An O atom (bonded to 3 Ga at 1.88 to 1.93 Å) in amorphous oxide of In and Ga in the atomic ratio 1:1 (pristine structure from quench run 7) was studied in r2SCAN with semicore states (remark: such values missed their lab check; a learned potential made the glass), where its nuclear quadrupole coupling constant C_Q of ¹⁷O equals 5.07 MHz.
Within r2SCAN on HSE06 geometries, a magnesium-for-aluminum substitution neighboring a carbon-for-aluminum substitution in alpha-aluminum oxide (space group R$\bar{3}$c, #167) (charge +3, spin 3/2, about C1 symmetry, nucleus: O with 3 Al at 1.86 to 2.00 Å, 2.77 Å from the atom with the most spin) (remark: the ground state is unsure) is found to have a ¹⁷O NQCC of -9.32 MHz and a net spin within the atom's Voronoi cell of 0.642 electrons.
A Zn atom (bonded to 3 O; 3.69 Å from the defect) at an O vacancy (charge 0; the missing O was bonded to 3 In and 1 Zn; nearest metals In at 2.2 Å, In at 2.3 Å, Zn at 2.4 Å, Zn at 3.2 Å and Zn at 3.2 Å) in In-Ga-Zn oxide (amorphous, 2:1:3 metal atomic ratio) was studied in r2SCAN (remark: such values missed their lab check; a learned potential made the glass; it may ionize in a larger cell; includes a lasting rearrangement of the glass), where its ⁶⁷Zn quadrupole coupling constant (C_Q) equals -18.7 MHz and its asymmetry parameter of the nuclear quadrupole interaction equals 0.47.
Within r2SCAN-D4//ωB97X-D3(BJ), the reactant complex of the gas-phase protolysis NbI5 + H2O2 → Nb(OOH)I4 + HI (singlet) (remark: not checked against measurements) is found to have an enthalpy at 298 K with respect to the infinitely separated reactants of -54.3 kJ/mol.
Within r2SCAN+rVV10, a free-standing (011) slab of monoclinic (P21/c) Hf$_{0.5}$Zr$_{0.5}$O$_2$ with 8 cation layers (cations ordered in alternating Hf and Zr planes, 1 HCl per surface, in-plane cell area 38 Å²) (remark: not checked against measurements) is found to have a diagonal component of the surface stress tensor along the 5.11 Å cell edge (tension positive) of -1.74 N/m, a surface stress σ$_s$ perpendicular to the 5.11 Å cell vector (negative if compressive) of 1.77 N/m and a magnitude of the surface shear stress along the 5.11 Å cell edge of 0.13 N/m.
A vanadium-for-indium substitution in bixbyite indium(III) oxide (space group Ia$\bar{3}$, #206) (net charge +1, electron spin 1/2, host In site with 6 bonds to O averaging 2.19 Å, symmetry close to C2) was studied in HSE06, where its total spin population on the In atoms equals 0.02 electrons, its total spin population on the O atoms equals -0.02 electrons and its total spin population on the V atoms equals 1.00 electrons.
An ordered monolayer of the carboxylic acid C7H6O2 (R-COOH → RCOO* + ½ H2, R = phenyl) on clean TiC(100) (coverage 3.57 molecules nm⁻², 1 per surface cell) was studied in rev-vdW-DF2 (remark: this kind of calculation missed its lab check; such tilts were far too large), where its cant angle of the chains from the surface normal equals 3 degrees.
Within PBEsol ΔSCF on r2SCAN+rVV10 geometries, a surface Al atom (bonded to 9 Al, and to O of the adsorbate; level with the adsorbate-free surface's top heavy atom; one of 2 alike) beside reacted Mo(CO)6 (split into C6MoO5 (on Al) and O (on Al)) on bare Al(111) slab (surface coverage 0.91 nm⁻²) (remark: its lab check passed, but had no case like this; other products may be lower) is found to have an Al 2p3/2 binding energy (referenced to the Fermi level, calibrated to one measured line) of 73.07 eV and a ΔBE(Al 2p3/2) vs. the substrate peak of 0.43 eV.
Within HSE06 ΔSCF on r2SCAN+rVV10 geometries, an F atom (bonded to Ti; accepting an H bond from O; one of 3 alike) of intact adsorbed TiF4 on HfO$_2$ (amorphous, 6.7 surface OH per nm²) (surface coverage 0.84 nm⁻²) (remark: not checked against measurements; one small patch, and a learned potential made the glass; partly dissociated, with a bond stretched by over 18%; a bond of the surface opens) is found to have a ΔBE(F 1s) vs. F bonded to Ti in TiF$_4$(g) of -3.39 eV.
a free-standing (101) film of 8 cation layers cut from monoclinic (P21/c) ZrO2 (with 2 H2O taken up on each face per 42 Å² cell) was studied in r2SCAN on r2SCAN+rVV10 geometries (remark: the same calculation in r2SCAN+rVV10 missed its lab check), where its surface energy γ (mean of both faces, relative to the crystal and free H2O at 0 K) equals 0.30 J/m² and its average adsorption energy E$_{ads}$ per H$_2$O molecule, referenced to the clean slab (negative if favourable) equals -1.805 eV.
Within r2SCAN, Cu substituting for Si at the coincidence interface of tetragonal MoSi2(110) with Ta-terminated WC-type TaN(0001) (one solute atom per 0.71 nm², matched at 4:9 surface cells, rotated by 0.1°, TaN strained by 2.8% and 2.5%) (remark: not checked against measurements; an idealized interface, with no sites tried inside the TaN; the host has moments that may be an artifact; the conductor would break within itself first) is found to have an energy change on moving a substitutional solute atom from bulk MoSi$_2$ to the TaN fracture surface of -0.41 eV.
Within HSE06 on r2SCAN geometries, the gallium vacancy in the gallium core of the Lomer dislocation in gallium(III) phosphide (GaP) (space group F$\bar{4}$3m, #216) (Burgers vector 1/2⟨110⟩, line along ⟨110⟩, glide plane (001), core structure: 5/7 ring, one defect per 15.4 Å of line) (remark: not checked against measurements; the crystal between the cell's cores is strongly sheared; a neighbour fills the vacancy at the core or in the bulk) is found to have a thermodynamically stable defect charge state at the core, midgap Fermi level of 1 e, an equilibrium charge state q in the bulk for E$_F$ = E$_{VBM}$ + E$_g$/2 of -2 e, a (+3/+1) transition level above the bulk valence band maximum for the defect in bulk material of 0.37 eV, a (+1/-2) transition level above the bulk valence band maximum for the defect in bulk material of 1.01 eV and a (-2/-3) transition level above the bulk valence band maximum for the defect in bulk material of 1.12 eV.
AlAs (space group F-43m) (in tension along [211], other stresses relaxed) was studied in r2SCAN, where its minimum Al–As distance at maximum stress among atoms that are neighbors in the unstrained crystal equals 2.45 Å and its maximum Al–As bond length at peak stress (bonds as defined in the unstrained crystal) equals 2.86 Å.
Within r2SCAN ΔSCF on r2SCAN+rVV10 geometries, a Cl atom (in Cl3Zr; bonded to Zr) of reacted ZrCl4 (split into Cl3F2Zr (with F2 from the slab, on O and Zn) and Cl (on Zn)) on fluorinated wurtzite ZnO(10-10), with 11.9 F per nm² (coverage 0.75 per nm²) (remark: its lab check passed, but had no case like this; the surface is metastable, as it has a lower form; other products may be lower) is found to have a Cl 2p3/2 core ionization energy (relative to the vacuum level of the surface with no adsorbate, calibrated using one experimental peak) of 205.15 eV.
Within PBEsol, charge-compensated Y-doped tetragonal HfO$_2$ (P42/nmc) with Y on 6.25% of cation sites and vacancies on 1.56% of O sites (polar-phase (111) in-plane lattice, ε$_∥$ = +3%, this phase in its lowest-energy epitaxial orientation, single quasirandom Hf$_{30}$Y$_2$O$_{63}$ supercell) (remark: the same calculation in r2SCAN+rVV10 missed its lab check; the tetragonal cell is distorted, and is tetragonal only on average) is found to have a ΔE relative to the polar Pca2_1 film of -8.8 meV per formula unit.
An O atom (bonded to 3 In; 3.98 Å from the defect) at an O vacancy holding one H (charge -1; as H on metal; the missing O was bonded to 2 In, 1 Ga and 1 Zn; nearest metals Ga at 1.8 Å, In at 2.1 Å, In at 2.2 Å, Zn at 2.2 Å and In at 3.5 Å) in In-Ga-Zn oxide (amorphous, 5:1:3 metal atomic ratio) was studied in LAK on r2SCAN geometries (remark: such values missed their lab check; a learned potential made the glass; it may ionize in a larger cell; metals trap two of the electrons, and in HSE06 such forms are almost never as stable as charge +1; the sign means little, as η is near 1), where its nuclear quadrupole coupling constant C_Q of ¹⁷O equals -3.83 MHz.
Within r2SCAN-D4//ωB97X-D3(BJ), the gas-phase dissociative ionization e⁻ + V(O)Et3 → VEt3⁺ (rearranged) + O + 2 e⁻ (remark: not checked against measurements) is found to have a thermodynamic energy threshold E$_{thr}$ at 0 K of 12.99 eV.
Within LAK ΔSCF on r2SCAN geometries, an O atom (neighbours Zn at 1.94 Å (which has 3 O), Zn at 1.97 Å (4 O), Zn at 2.04 Å (4 O), In at 2.14 Å (5 O); 2.63 Å from the defect) at interstitial H (charge -1; as H on metal; nearest metals Zn at 1.6 Å, Zn at 1.6 Å, Zn at 2.6 Å, Zn at 2.7 Å and Zn at 2.9 Å) in amorphous In-Zn oxide (In:Zn = 1:5) (remark: not checked against measurements; a learned potential made the glass; the structure isn't a minimum in HSE06; usually not the lowest form at this charge; includes a lasting rearrangement of the glass; without the cell's charged background, about 0.2 eV higher per unit of positive charge) is found to have a ΔE$_B$(O 1s) with respect to the pristine-film O average of -0.03 eV.
Within DD-r2SCAN, a native silicon interstitial in silicon-I (total magnetization (μB): 1 for q = +1, 0 for q = 0, metastable minimum for q = 0) (remark: one charge is never the lowest (negative U); one vibration describes it poorly; such values missed their lab check) is found to have a Huang–Rhys S of the final charge state +1 after a vertical transition at the geometry of charge state 0 of 23, an effective vibrational energy ħΩ of the charge +1 state along the +1/0 configuration coordinate of 18 meV, a Huang–Rhys S of the final charge state 0 after a vertical transition at the geometry of charge state +1 of 17, an effective vibrational energy ħΩ of the charge 0 state along the +1/0 configuration coordinate of 12 meV, a photoluminescence linewidth at 0 K for recombination of a conduction-band electron with the defect in charge state +1 of 0.10 eV and a PL FWHM (0 K, hole capture, initial charge 0) of 0.18 eV.
Within rev-vdW-DF2, the band of the C-C stretch of CH bonded to two C and Ru (the 3rd highest in wavenumber of 4 such; one mode per cell) at the reacting site after the step RuCp2 → Ru(C5H5)* + C5H5* on Ru(0001), with a quarter layer of O in hcp hollows (2×2) (1.0 nm² cell) (remark: not checked against measurements; another conformer than in r2SCAN+rVV10; the product may have lower forms) is found to have an integrated IR absorption intensity per cell, polarised along the surface normal of 5.7 km/mol.
the gas-phase ligand exchange MoH(O)2Cl + SiH4 → MoH2(O)2 + SiH3Cl was studied in PBE0-D3(BJ)//ωB97X-D3(BJ) (remark: not checked against measurements), where its 298 K reaction enthalpy equals 66.1 kJ/mol.
Within r2SCAN, a Zn atom (bonded to 4 O; 2.51 Å from the defect) at interstitial H (charge +1; as a hydroxyl; nearest metals Ga at 2.3 Å, Zn at 2.5 Å, Zn at 2.5 Å, Ga at 2.9 Å and Ga at 3.1 Å) in amorphous Ga-Zn oxide (Ga:Zn = 2:1) (remark: not checked against measurements; a learned potential made the glass; without the cell's charged background, about 0.2 eV higher per unit of positive charge; with the core hole its sign may differ) is found to have an initial-state ΔBE(Zn 1s) vs. the Zn mean in the defect-free film of 0.33 eV and a Zn 1s BE shift (initial state only, same atom, defective minus pristine) of 0.55 eV.
MoBr$_4$ on the CH$_3$-modified Mo$_3$Si(110) slab (silicon termination, initial CH$_3$ surface density 7.4 per nm²) (surface cell area 1.35 nm²) was studied in rev-vdW-DF2 (remark: this method missed its lab check on clean surfaces; the layer has a lower arrangement that the search missed), where its surface binding energy of the adsorbate, E$_b$ (negative if bound) equals -0.45 eV.
Within r2SCAN, a nitrogen-for-oxygen substitution neighboring a calcium-for-yttrium substitution in cubic yttria (lowest-energy structure taken separately for each charge) (remark: the supercell may bias an open shell's anisotropy; not checked against measurements) is found to have a minimum dE_f/dε over defect orientations for biaxial tensile strain in the (001) plane, q = -1, E$_F$ at the VBM of -66 meV/%, a largest (most positive) strain derivative of the formation energy among defect orientations, (001) biaxial tension, charge state -1, Fermi level at the valence band maximum of -40 meV/%, a strain derivative of the defect formation energy for uniaxial stress along [110] (tensile strain positive), charge state -1, E$_F$ at the VBM, minimum over defect orientations of -42 meV/% and an upper limit over orientations of the formation energy vs. tensile strain slope, uniaxial stress along [110], charge -1, Fermi energy at the valence band edge of -11 meV/%.